formula; system; functional; remark; result
a-InGaO (In:Ga = 1:2); "Ga atom (bonded to 4 O; 3.63 Å from the defect) at an O vacancy (charge +2; the missing O was bonded to 2 Ga; nearest metals Ga at 2.2 Å, Ga at 2.7 Å, Ga at 2.9 Å, In at 3.4 Å and In at 3.5 Å)"; HSE06 on r2SCAN geometries; "such values missed their lab check; a learned potential made the glass"; ⁷¹Ga quadrupole coupling constant (C_Q) 21.6 MHz
Ga2O3 (amorphous); "Ga atom (bonded to 5 O; 3.82 Å from the defect) at interstitial H (charge -1; as a hydroxyl; nearest metals Ga at 2.4 Å, Ga at 2.4 Å, Ga at 2.5 Å, Ga at 3.0 Å and Ga at 3.2 Å)"; r2SCAN meta-GGA; "such values missed their lab check; a learned potential made the glass; metals trap two of the electrons"; "⁷¹Ga quadrupole coupling constant (C_Q) 21.7 MHz; asymmetry parameter η of the electric field gradient tensor 0.82"
amorphous In-Ga-Zn-O (In:Ga:Zn = 1:3:2); Ga atom (bonded to 4 O at 1.81 to 1.88 Å) (the 3rd highest in coupling of 3 such), defect-free quenched configuration #6; HSE06 on r2SCAN geometries; "such values missed their lab check; a learned potential made the glass"; ⁷¹Ga quadrupole coupling constant (C_Q) 12.0 MHz
amorphous Ga-Zn oxide (Ga:Zn = 5:1); "Ga atom (with a share of the trapped electrons; neighbours O at 1.93, 1.95 and 1.97 Å; nearest metal Zn at 2.60 Å; 1.29 Å from the defect) at an O vacancy (charge 0; the missing O was bonded to 2 Ga and 1 Zn; nearest metals Ga at 1.3 Å, Zn at 1.8 Å, Ga at 2.4 Å, Ga at 2.9 Å and Zn at 3.5 Å)"; r2SCAN meta-GGA; "such values missed their lab check; a learned potential made the glass"; "⁷¹Ga quadrupole coupling constant (C_Q) -29.0 MHz; asymmetry parameter η of the electric field gradient tensor 0.18"
a-GaZnO (Ga:Zn = 2:1); Ga atom (bonded to 4 O at 1.79 to 1.87 Å) (the higher in coupling of 2 such), defect-free quenched configuration #4; r2SCAN meta-GGA; "such values missed their lab check; a learned potential made the glass"; "⁷¹Ga quadrupole coupling constant (C_Q) 21.7 MHz; asymmetry parameter η of the electric field gradient tensor 0.41"
a-GaZnO (Ga:Zn = 1:1); "Ga atom (bonded to 4 O; to 5 O without the defect; 2.10 Å from the defect) at an O vacancy holding one H (charge +1; as H on metal; the missing O was bonded to 1 Ga and 3 Zn; nearest metals Zn at 2.0 Å, Zn at 2.0 Å, Ga at 2.1 Å, Zn at 2.1 Å and Ga at 3.2 Å)"; r2SCAN meta-GGA; "such values missed their lab check; a learned potential made the glass"; "⁷¹Ga quadrupole coupling constant (C_Q) -20.5 MHz; asymmetry parameter η of the electric field gradient tensor 0.65"
a-GaZnO (Ga:Zn = 1:2); "Ga atom (bonded to 4 O; 3.13 Å from the defect) at interstitial H (charge -1; as H on metal; nearest metals Zn at 1.7 Å, Zn at 1.7 Å, Zn at 2.6 Å, Ga at 2.7 Å and Zn at 2.7 Å)"; HSE06 on r2SCAN geometries; "such values missed their lab check; a learned potential made the glass; usually not the lowest form at this charge"; ⁷¹Ga quadrupole coupling constant (C_Q) 25.9 MHz
amorphous In-Ga-Zn-O (In:Ga:Zn = 1:4:1); "Ga atom (bonded to 4 O; 3.04 Å from the defect) at interstitial H (charge +1; as a hydroxyl; nearest metals Ga at 2.3 Å, In at 2.8 Å, Ga at 3.0 Å, Zn at 3.1 Å and Ga at 3.2 Å)"; LAK on r2SCAN geometries; "such values missed their lab check; a learned potential made the glass; includes a lasting rearrangement of the glass"; ⁷¹Ga quadrupole coupling constant (C_Q) 13.1 MHz
amorphous In-Ga-Zn-O (In:Ga:Zn = 2:3:1); "Ga atom (bonded to 4 O; 3.42 Å from the defect) at an O vacancy with one H 3.4 Å away (charge -1; as H on metal; the missing O was bonded to 2 In, 1 Ga and 1 Zn; the metals nearest to the vacant site are In at 1.5 Å, In at 1.8 Å, In at 2.6 Å, In at 2.8 Å and Ga at 3.4 Å)"; LAK on r2SCAN geometries; "such values missed their lab check; a learned potential made the glass; metals trap two of the electrons, and in HSE06 such forms are almost never as stable as charge +1; the sign means little, as η is near 1"; ⁷¹Ga quadrupole coupling constant (C_Q) -14.7 MHz
a-InGaO (In:Ga = 2:1); "Ga atom (neighbours O at 1.86, 1.91, 1.91 and 2.00 Å; H at 1.77 Å; nearest metal In at 3.01 Å; 1.77 Å from the defect) at an O vacancy holding two H (charge 0; as two H on metals; the missing O was bonded to 1 In and 2 Ga; nearest metals Ga at 2.0 Å, Ga at 2.1 Å, In at 2.4 Å, In at 2.9 Å and Ga at 3.6 Å)"; r2SCAN meta-GGA; "such values missed their lab check; a learned potential made the glass; the sign means little, as η is near 1"; "⁷¹Ga quadrupole coupling constant (C_Q) 6.9 MHz; asymmetry parameter η of the electric field gradient tensor 0.94"
amorphous In-Ga oxide (In:Ga = 1:5); "Ga atom (bonded to 4 O; to 5 O without the defect; 3.48 Å from the defect) at an O vacancy (charge +2; the missing O was bonded to 1 In and 2 Ga; nearest metals Ga at 2.1 Å, Ga at 2.3 Å, In at 2.4 Å, Ga at 3.1 Å and Ga at 3.2 Å)"; HSE06 on r2SCAN geometries; "such values missed their lab check; a learned potential made the glass; includes a lasting rearrangement of the glass"; ⁷¹Ga quadrupole coupling constant (C_Q) 34.6 MHz
amorphous InGaZnO4 generated with a cooling rate of 270 K/ps; "Ga atom (bonded to 4 O; to 5 O without the defect; 3.56 Å from the defect) at interstitial H (charge +1; as a hydroxyl; nearest metals Ga at 2.4 Å, Zn at 2.5 Å, Ga at 3.2 Å, Ga at 3.3 Å and In at 3.4 Å)"; LAK on r2SCAN geometries; "such values missed their lab check; a learned potential made the glass"; ⁷¹Ga quadrupole coupling constant (C_Q) 21.1 MHz
amorphous In-Ga-Zn-O (In:Ga:Zn = 3:2:1); Ga atom (bonded to 5 O at 1.84 to 2.35 Å), defect-free quenched configuration #4; r2SCAN meta-GGA; "such values missed their lab check; a learned potential made the glass"; "⁷¹Ga quadrupole coupling constant (C_Q) 23.0 MHz; asymmetry parameter η of the electric field gradient tensor 0.12"